compound; system; method; CN_eff(Mg); mean bond length of magnesium atoms [Å]; CN_eff(Hf); mean bond length of hafnium atoms [Å]; CN_eff(Zr); mean bond length of zirconium atoms [Å]
polar Pca2₁ Hf0.5Zr0.5O2 containing Mg on 3.12% of cation sites together with compensating O-site vacancies on 1.56% of O sites; epitaxial constraint: polar phase (001), biaxial strain +1%, orientation of lowest energy for this phase, 1 SQS, Zr16Hf15MgO63; r²SCAN+rVV10; 5.4; 2.102; 6.7; 2.131; 6.6; 2.146